Formula  Symmetry  System  Theory  Remark  Result
MnFe₂Pd₂Ni₇  Pmm2, no. 25  -  SevenNet-l3i5 (machine-learned potential)  -  softest optical mode frequency at q = 0 (negative if unstable) 67.37 cm-1
MoSeTe  -  two-dimensional (2D) nanosheet, in-plane εxx = εyy = -2.4%  DFT (LDA)  doubtful  conduction band minimum below the vacuum level 4.40 eV
PbSi₂C₂Sn  P3m1, no. 156  lattice fixed to that of TiSi₂C₂Sn  DFT (LDA)  -  calculated E_gap 0.00 eV
B1 AgCl  -  shear strain of +4.5% between the [001] and [110] directions  MACE-MPA-0+D3(BJ) (machine-learned potential)  -  strain energy 0.568 meV per atom; shear stress σs 0.193 GPa
NbW2CN2  P-6m2  +2.4% uniaxial strain along [0001], other dimensions held  PET-OMAD-S (machine-learned potential)  -  strain energy 12.54 meV per atom; tension-positive uniaxial stress 15.68 GPa
Cu₂NiSb  Fm3̄m, no. 225  -  r²SCAN+rVV10  -  density of states N(E) averaged over approximately EF ± 0.2 eV 0.335 states/eV per atom; average Fermi velocity 7.186 10⁵ m/s
CoCu  P-6m2  -  MEAM (force field)  -  C44 52.03 GPa; VRH Poisson's ratio 0.354; longitudinal wave velocity of the polycrystalline aggregate 5.673 km s⁻¹; transverse elastic wave velocity in the polycrystal 2.695 km s⁻¹; Debye temperature derived from elastic moduli 398.6 K
CaPbTi₂O₆  P4/mmm, no. 123  -  SevenNet-0+D3(BJ) (machine-learned potential)  -  cell volume per atom 11.9 A^3/atom